Calculated properties

Calculations on the neutral tellurium vacancy (3-fold site) in LaZrTe₃ (lanthanum zirconium telluride) [C2/m, #12] (30 atoms per supercell, pure elements as reference) with DFT-PBEsol yield a formation energy of 3.43 eV.
Calculations on a neutral Ta vacancy in VTaO4 [I-4m2] (30-atom cell, from the pure elements) with r2SCAN+D3(BJ) (remark: doubtful: it includes the strain energy of another functional's geometry) yield a formation energy of 5.80 eV.